Computed values

The band of the scissor of NH2 bonded to Si (4 modes per cell) at the reacting site before the step Ru(chd)(CO)3 → Ru(chd)(CO)2* + CO (chd = 1,3-cyclohexadiene) on β-Si₃N₄(0001) with surface densities of 6.0 nm⁻² for NH₂ and 6.0 nm⁻² for NH (supercell cross-section 1.5 nm²) was studied in r2SCAN+rVV10 (remark: such values missed their lab check in r2SCAN+rVV10), where its harmonic wavenumber of the band's lowest mode equals 1523 cm-1, its harmonic wavenumber of the band's highest mode equals 1534 cm-1, its harmonic wavenumber (as seen by a field normal to the surface) equals 1534 cm-1 and its harmonic wavenumber (as seen by a field parallel to the surface) equals 1525 cm-1.
Within r2SCAN on HSE06 geometries, Ag on Al's site in wurtzite AlN (P63mc) (charge 0, spin 1, about C1 symmetry, nucleus: N with 3 Al at 1.88 Å and 1 Ag at 2.17 Å, 3.42 Å from the atom with the most spin) is found to have a quadrupole coupling eQVzz/h of ¹⁴N of 3.50 MHz and a net spin on the atom (in its Voronoi cell) of 0.401 electrons.
Within r2SCAN+rVV10, the ligand transfer F* + HBr → Br* + HF, which hands Br to a top Mg atom (originally bonded to 5 F) on MgF2(110) (1.58 nm² cell) (remark: not checked against measurements; the ligand ends on another atom) is found to have a reaction energy (from the separated reactants to the separated products) of 0.39 eV.
Si₃Ge (P-4m2) with a substitutional C concentration of 1.9×10²⁰/cm³ (1.56% of Ge lattice sites) (ordered alloy phase, periodic dopants in the neutral charge state, undoped r2SCAN lattice vectors, spin-orbit effects omitted) was studied in LAK on r2SCAN geometries (remark: not checked against measurements), where its shift of the valence band edge on doping (aligned at the host's cores) equals -0.003 eV, its spectral weight kept by the valence band edge equals 98 %, its share of the valence band edge on C equals 0.3 %, its shift of the conduction band edge on doping (aligned at the host's cores) equals 0.000 eV, its spectral weight kept by the conduction band edge equals 98 % and its share of the conduction band edge on C equals 0.6 %.
electron-attachment-induced dissociation of gaseous C₂F₅CH₂OH into H and isomerized CF₃CF₂CHOH⁻ (parent molecule: 2,2,3,3,3-pentafluoro-1-propanol) was studied in CCSD(T)//ωB97X-D3(BJ) (remark: not checked against measurements), where its thermochemical threshold energy at 0 K equals 0.45 eV.
Within DFT-PBEsol, a free-standing 1.34 nm diameter [0001] nanowire of Co (P63/mmc) (54 atoms per repeat) is found to have a mean change in bond length on relaxing from the ideal cut of -0.9 % and a largest distance between nuclei across the wire of 12.1 Å.
Within r2SCAN+rVV10//rev-vdW-DF2, Al(N(CH3)2)2(Me-amd) adsorbed on Al-terminated NiAl(100) (Me-amd: N,N'-dimethylacetamidinate) (remark: the same calculation in rev-vdW-DF2 missed its lab check) is found to have an adsorption energy (negative if bound) of -4.37 eV and a formation energy (against Al(s), CH4(g), NH3(g) and H2(g)) of 3.39 eV.
O2 adsorbed on Ru(0001) precovered with 5.9 Cl per nm² (1.02 nm² cell) was studied in r2SCAN+rVV10//rev-vdW-DF2 (remark: the same calculation in rev-vdW-DF2 missed its lab check on clean surfaces), where its adsorption energy (negative if bound) equals -1.71 eV.
Within DFT (LDA), perovskite-type BaTiO₃ co-doped on the Ba sublattice with 1 Bi and 1 Li per 8 formula units (lowest-energy arrangement found, stress-free, space group P4mm, pseudocubic axes with a ≤ b ≤ c, single domain at 0 K, clamped strain) (remark: the same calculation in r2SCAN+rVV10 missed its lab check; the cell is polar, so this may be a frozen ferroelectric's response) is found to have a permittivity between fields of ±1 MV/cm (along b) of 116, a polarization induced by 1 MV/cm (along b) of 10.14 μC/cm² and an energy density stored at 1 MV/cm (along b) of 4.47 J/cm³.
the aqueous cleavage of the Si-N bond of Si(OPO(OH)2)(OH)2-NHSiH3 (a cluster model of nitride in phosphoric acid) by F⁻ with NH4⁺ (3 further explicit waters, etchant at 1 mol/L, its parts already together, associative path) was studied in ωB97M-V/C-PCM//B3LYP-D4 (remark: this method missed its lab check; the change with temperature is unreliable; a deeper minimum may come first, from which it would be higher; ωB97M-V's Si-N barriers are far below those from measured etch rates), where its log10 of the Eyring rate per bond in s⁻¹ (80 °C, 1 mol/L of preassociated etchant) equals 5.8.
rutile TiO2 with 1 B for Ti and 1 interstitial H in 16 formula units (lowest arrangement found, stress-free, space group P1, the ideal rutile cell's axes a ≤ b) was studied in PBEsol on r2SCAN+rVV10 geometries (remark: this method missed its lab check; the rutile cell can't hold a distortion that may lower it), where its optical permittivity along a equals 6.80, its optical permittivity along b equals 6.85 and its optical permittivity along c equals 8.03.
Within r2SCAN molecular dynamics, the recoil ejection of SiF(OH) from the surface of reconstructed amorphous SiO₂ with OH, plus 0.7 HF per nm² (E_recoil = 15.68 eV applied to SiF(OH) as a whole along the outward surface normal, 2 Si-O surface bonds, Si 2.58 Å below the topmost atom, 1.45 nm² cell, 0 K, single trajectory, desorbing fragment = kicked atoms and any ligands dragged along, minus those lost) (remark: a learned potential made the glass) is found to have a kinetic energy of the departing fragment along the normal (at 7.88 fs) of 12.99 eV, a kinetic energy of the departing fragment along the normal (at 17.37 fs) of 8.14 eV, a kinetic energy of the departing fragment along the normal (at 29.22 fs) of 3.73 eV, a kinetic energy of the departing fragment along the normal (at 46.73 fs) of 1.72 eV, a kinetic energy of the departing fragment along the normal (at 75.65 fs) of 0.68 eV and a kinetic energy of the departing fragment along the normal (at 110.39 fs) of 0.68 eV.